Simulation summary

1. monoclinic ZrSn2S6 (No. 12): DFT-r2SCAN magnetic moment per atom 0.00 μ_B/atom
2. tetragonal Y2Pb2Sn (No. 123): DFT-r2SCAN magnetic moment per atom 0.00 μ_B/atom
3. tetragonal BeICl (No. 137): r²SCAN+rVV10 magnetic moment per atom 0.00 μ_B/atom
4. tetragonal CsInS2 (No. 122): DFT-r2SCAN magnetic moment per atom 0.00 μ_B/atom